Calculated properties

Compound & Case & Functional & Remark & r(Cl–Sn) for the newly formed bond, product [angstrom] \\
\hline
fluorinated rutile SnO2(110), with 9.3 F per nm² & ligand transfer F* + SiHCl(CH3)2 → Cl* + SiHF(CH3)2, which hands Cl to a top Sn atom (originally bonded to 5 O and 1 F), 1.29 nm² cell & r2SCAN+rVV10 & sensitive to the slab's thickness & 2.31 \\